In₂PSb (P3m1) by PBE (remark: without LO-TO splitting) -> highest phonon wavenumber at q = 0 (without LO–TO splitting) 279 1/cm
Ba₂ZrTiO₆ (P4/mmm), external pressure of 10 GPa by rigid-ion Morse (force field) -> volume 13.2 Å^3/atom